EuMg3SiN4 in I41/a by DFT-r2SCAN → Eu local moment 6.77 μB
C11H14O3 in P1 by r2SCAN+rVV10 → ΔH_f -0.25 eV atom⁻¹
platinum selenide (Pt3Se2) in R32 by DFT-r2SCAN → calculated energy gap 0.00 eV
Mg2Sc6ON in Fm-3m by DFT-r2SCAN → wavelength of the dip in reflectivity 460 nm, reflectance at the dip 38 %
K2YBiTe4 in P2/m by r2SCAN+rVV10 → K_0 31 GPa
CaZrCu4Al2 in P-6m2 by DFT-r2SCAN → Fermi-level density of states 0.46 per eV per atom
ScCrPt6 intermetallic in P4/mmm by DFT-r2SCAN (remark: metallic, and in good metals electrons carry most of the heat) → Pugh ratio (K/G) 2.35, longitudinal sound velocity 4.53 km/s, transverse sound velocity 2.36 km/s, average sound speed v_avg 2.64 km/s, θ_Debye 316 K, lower limit of lattice thermal conductivity 0.83 W/(m K)
calcium copper germanide (Ca2Cu2Ge) in C2/c by DFT-r2SCAN → interband contribution to ε_2 at 0.5 eV 47, interband contribution to ε_2 at 0.75 eV 46, interband contribution to ε_2 at 1 eV 42, interband contribution to ε_2 at 1.25 eV 31, interband contribution to ε_2 at 1.5 eV 24, interband contribution to ε_2 at 2 eV 19
ordered Sn3PSe1.5S0.5 in C2/m by r2SCAN+rVV10 → reflectivity (450 nm) 68 %, reflectivity (550 nm) 67 %, reflectivity (633 nm) 61 %, reflectivity (650 nm) 60 %
LaRhHg in Cmcm by DFT-r2SCAN → mean Bader basin volume V_Bader of La 21.5 Å^3, mean Bader basin volume V_Bader of Rh 22.1 Å^3, mean Bader basin volume V_Bader of Hg 27.1 Å^3
lithium protactinium hafnium selenide (Li3Pa3HfSe8) in R-3m by DFT-HSE06 → calculated smallest valence-to-conduction band separation at the same k-point 0.29 eV
praseodymium silicide (Pr3Si2) in P4/mbm by DFT-r2SCAN → L* 73, CIE a* 2, b* (CIELAB color) 4, CIELAB chroma C* 4